Computed values

compound  space group  case  functional  remark  log10 of the equilibrium association constant K = [XY]/([X][Y]) in dilute solution at 100 °C (pair and free-solute concentrations per host atom)  log10 of the equilibrium association constant K = [XY]/([X][Y]) in dilute solution at 400 °C (pair and free-solute concentrations per host atom)
Cu  Fm-3m  Si-S pair (Si on Cu's site and S on Cu's site), 108-site supercell  PBEsol on rescaled r2SCAN geometries  not checked against measurements; only an order of magnitude, with no vibrational entropy  1.0  0.9